Calculated properties

compound, symmetry, system, functional, remark, result
hexagonal WC, P-6m2, Au dopant on a W site, PBEsol on r2SCAN geometries, not checked against measurements, heat of solution of gold (references: bulk Au and bulk W) 5.42 eV
amorphous gallium-zinc oxide (1:1 Ga:Zn), -, "O vacancy holding one H (charge 0; as H on metal; the missing O was bonded to 2 Ga and 1 Zn; nearest metals Ga at 1.8 Å, Ga at 1.8 Å, Ga at 3.5 Å, Zn at 3.6 Å and Zn at 3.6 Å)", HSE06 on r2SCAN geometries, not checked against measurements; a learned potential made the glass; this form is never the stable one in HSE06, "overall ESR hyperfine broadening from In, Ga and H nuclei (standard deviation σ) 175.3 mT; RMS field spread σB of the whole In, Ga and H EPR hyperfine pattern about its center of gravity (largest single-nucleus contribution excluded) 7.1 mT; spin participation ratio (as a fraction of a cell of about 160 atoms) 0.022"
non-crystalline SiOₓ of composition x = 1.75 (Si40O70 cell), -, "reaction Si-O + HBr → Si-Br + H-O of one molecule with one Si-O bond, one bond chosen as representative, 1.62 Å long, coordination 4 O at the attacked Si and 2 Si at the leaving O, angle at that O 127°", transition-state theory on r2SCAN+rVV10, "not checked against measurements; the glass is a bond-switching model; rough, as the saddle's unstable mode wasn't resolved; the attacked bond doesn't fully break; no tunnelling or back reaction", "log10 of the attempt frequency in s⁻¹ at 900 °C, including the zero-point energy factor 11.4"
CH3-terminated Si(111), -, "one impact of a neutral 25 eV Ar atom, impinging along the normal, aimed 0.1 Å from the highest Si, with the line 0.96 Å from an H atom 2.3 Å over the top and 0.99 Å from an H atom 2.3 Å over the top, surface at 0 K", RPBE on r2SCAN geometries, "not checked against measurements; a longer run might end differently; one trajectory, not a mean", "ΔE from the pre-impact slab and free projectile to the relaxed slab and everything that left it, at rest 5.76 eV"
reaction 2 NiCp2(g) + 3 AlI3(g) + 13/2 H2(g) → Ni2Al3(s) + 4 CpH(g) + 9 HI(g), -, -, r2SCAN+rVV10//rev-vdW-DF2, "this method missed its lab check, putting depositions too far uphill", E_elec(products) − E_elec(reactants) 4.29 eV; reaction Gibbs energy at 200 °C with all gaseous species at partial pressures of 1 bar 3.20 eV; reaction Gibbs energy at 300 °C with all gaseous species at partial pressures of 1 bar 2.96 eV; reaction Gibbs energy at 400 °C with all gaseous species at partial pressures of 1 bar 2.73 eV
CH3CHCHC adsorbed on Si/Ti-terminated C54-TiSi2(131) (axes a < b < c), -, -, rev-vdW-DF2, -, total net Bader charge summed over the adsorbate atoms -1.94 e; adsorption-induced work function shift Δφ for a surface area of 1.11 nm² per adsorbate -0.36 eV; wavenumber of the stiffest harmonic adsorbate mode 3017 1/cm
bixbyite In2O3, Ia-3, "complex of an In-site vacancy and a Mo dopant on an In site, 6-fold O-coordinated In site (mean distance 2.19 Å) and 6-fold O-coordinated In site (mean distance 2.19 Å), total magnetic moment 0 μB for q = +2 and 1 μB for q = +1, metastable configuration for q = +1", HISS, one charge is never the lowest (negative U); the host also self-traps holes; such values missed their lab check, "vertical emission energy for radiative hole capture at charge state +1 1.07 eV; E_opt (vertical), hole photoionization to the valence band from charge +2 3.53 eV"
"rearranged form of hydroxylated tetragonal SrTiO3(001), SrO-ended, with OH that bridge two Sr and lattice OH, after adsorbing 5.0 HF per nm²", -, "removal of one surface atom as H2O(g), 1.21 nm² cell", RPBE//r2SCAN+rVV10, "not checked against measurements; a rebuilt layer, which a real surface needn't reach; an upper bound", "removal energy at the easiest site found, with any ligands taken from the surface 0.36 eV"
bare wurtzite ZnO(10-10), -, "recoil ejection of Zn from the surface, Zn held by 3 Zn-O bonds to the surface, 0.34 Å below the outermost atom, knocked at 50° to the outward normal with a random open azimuth, 10.81 eV recoil, single trajectory, 1.34 nm² slab cell, 0 K", r2SCAN molecular dynamics, "may be off, as the trajectory didn't conserve energy well", magnetization integrated over the atomic spheres of the Zn at 169.39 fs 0.01 μ_B; magnetization integrated over the atomic spheres of the Zn at 217.39 fs 0.00 μ_B
amorphous indium-zinc oxide (1:2 In:Zn), -, "O atom (bonded to 2 In and 2 Zn; 3.99 Å from the defect) at interstitial H (charge +1; as a hydroxyl; nearest metals Zn at 2.5 Å, Zn at 2.5 Å, Zn at 2.7 Å, Zn at 2.7 Å and In at 2.8 Å)", HSE06 on r2SCAN geometries, such values missed their lab check; a learned potential made the glass, oxygen-17 quadrupolar coupling C_Q 2.62 MHz
HfSiO4, I41/amd, "Co on Hf's site, charge 0, spin 5/2, about Cs symmetry, nucleus: Co with 6 O at 1.98 to 2.12 Å, part of the defect and with the most spin", r2SCAN on HSE06 geometries, -, Voronoi spin population of the atom 3.161 electrons
Hf_1 on clean GaN(10-10), -, -, PBEsol, "the same calculation in r2SCAN+rVV10 missed its lab check on metal adatoms; the adatom is metastable, as it's lower once it enters or rearranges the surface", energy change on adsorbing an isolated atom on the surface (negative if bound) -6.174 eV